First-principles data

When Y8Se3 (space group No. 166) is calculated with N12, the calculated bandgap energy is 0.00 eV.
When YCrFeCoC (space group No. 47) ((001) biaxial strain, ε = -4.5%) is calculated with LDA, the calculated bandgap energy is 0.00 eV.